With r2SCAN on HSE06 geometries, we obtain for an Au_i center in α-GaN (charge +2, spin 1/2, about Cs symmetry, nucleus: Au with 2 N at 1.90 to 2.08 Å and 2 Ga at 2.33 to 2.42 Å, part of the defect, 1.9 Å from the atom with the most spin) a local spin population from Voronoi analysis of 0.107 electrons.
With DD-PBE0 on HSE06 geometries, we obtain for the (Si_Hf + W_Hf) complex in HfO4Zr [Pc] (polar orthorhombic phase, Hf and Zr in alternate (001) planes, charge 0, spin 1, about C1 symmetry, nucleus: W with 7 O at 1.97 to 2.37 Å, part of the defect and with the most spin) a local spin population from Voronoi analysis of 1.479 electrons.
Calculations on Ag on Si's site next to interstitial H in diamond cubic Si [Fd-3m] (charge 0, spin 1, about C3v symmetry, nucleus: Si with 4 Si at 2.33 to 2.36 Å, 2.33 Å from the atom with the most spin, mean of 6 alike) with HSE06 (remark: not fully relaxed) yield a local spin population from Voronoi analysis of 0.029 electrons, a local p-channel spin population (PAW-sphere projection) of 0.007 electrons and a d-projected spin magnetization within the atom's PAW sphere of 0.004 electrons.
With HSE06, we obtain for the (Sc_Hf + H_i) complex in polar orthorhombic HfO2 [Pca21] (charge -1, spin 1/2, about C1 symmetry, nucleus: Hf with 7 O at 2.04 to 2.26 Å, 2.6 Å from the atom with the most spin) (remark: this charge is never the stable one; the electron may be partly the host's own) a local spin population from Voronoi analysis of 0.190 electrons, a s contribution to the site's PAW-sphere spin magnetisation of 0.002 electrons, a local p-channel spin population (PAW-sphere projection) of 0.005 electrons and a d-projected spin magnetization within the atom's PAW sphere of 0.172 electrons.
Calculations on the (F_O + Li_Ga) complex in beta-Ga2O3 (charge 0, spin 1/2, on the Ga site with 4 O at a mean 1.84 Å and the O site with 3 Ga at a mean 1.91 Å, about C1 symmetry, nucleus: Ga with 4 O at 1.82 to 1.89 Å, 1.89 Å from the atom with the most spin) with PBEsol on HSE06 geometries yield a local spin population from Voronoi analysis of -0.004 electrons.
Calculations on the (Cd_Ga + Zn_Ga) complex in zinc-blende GaP [F-43m] (charge -1, spin 1/2, about Cs symmetry, nucleus: Cd with 4 P at 2.48 to 2.55 Å, part of the defect, 2.55 Å from the atom with the most spin) with HSE06 yield a local spin population from Voronoi analysis of 0.050 electrons, a s contribution to the site's PAW-sphere spin magnetisation of -0.005 electrons, a local p-channel spin population (PAW-sphere projection) of 0.027 electrons, a d-projected spin magnetization within the atom's PAW sphere of 0.016 electrons and a f-projected spin magnetization within the atom's PAW sphere of 0.001 electrons.
Calculations on vanadium on the silicon site in beta-N4Si3 [P63/m] (charge 0, spin 1/2, about Cs symmetry, nucleus: Si with 4 N at 1.71 to 1.74 Å, 3.01 Å from the atom with the most spin) with PBEsol on HSE06 geometries yield a local spin population from Voronoi analysis of 0.007 electrons.
With DD-PBE0 on HSE06 geometries, we obtain for C on Si's site next to Mg on Si's site in 4H-SiC [P63mc] (4H polytype, charge 0, spin 1, on the hexagonal site of Si and the quasi-cubic site of Si, about C1 symmetry, nucleus: Si with 4 C at 1.86 to 1.89 Å, 1.86 Å from the atom with the most spin) (remark: the ground state is unsure) a local spin population from Voronoi analysis of 0.009 electrons.
Calculations on the (C_O + C_O) complex in m-O2Zr (charge +1, spin 1/2, on the O site with 3 Zr at a mean 2.09 Å and the O site with 3 Zr at a mean 2.09 Å, about C1 symmetry, nucleus: Zr with 5 O at 2.09 to 2.20 Å and 2 C at 2.24 to 2.33 Å, 2.33 Å from the atom with the most spin) with DD-PBE0 on HSE06 geometries yield a local spin population from Voronoi analysis of 0.192 electrons.
Calculations on a Tc_Al center in alpha-Al2O3 [R-3c] (charge +1, spin 3/2, about C3 symmetry, nucleus: O with 3 Al at 1.86 to 2.01 Å and 1 Tc at 1.96 Å, 1.96 Å from the atom with the most spin, mean of 3 alike) with r2SCAN on HSE06 geometries yield a local spin population from Voronoi analysis of 0.121 electrons.
With r2SCAN on HSE06 geometries, we obtain for the (F_O + F_O) complex in cubic O3Y2 [Ia-3] (charge -1, spin 1/2, about C1 symmetry, nucleus: F with 4 Y at 2.33 to 2.42 Å, 1 F at 2.49 Å and 4 O at 2.58 to 2.65 Å, part of the defect, 4.5 Å from the atom with the most spin) a local spin population from Voronoi analysis of 0.000 electrons.
With HSE06, we obtain for an Au_Ge center in alpha-Ge (at the measured lattice, charge 0, spin 1/2, about Cs symmetry, nucleus: Ge with 3 Ge at 2.41 to 2.47 Å and 1 Au at 2.48 Å, 3.89 Å from the atom with the most spin) (remark: sensitive to the k-mesh) a local spin population from Voronoi analysis of -0.007 electrons, a s contribution to the site's PAW-sphere spin magnetisation of -0.002 electrons, a local p-channel spin population (PAW-sphere projection) of -0.009 electrons and a d-projected spin magnetization within the atom's PAW sphere of 0.003 electrons.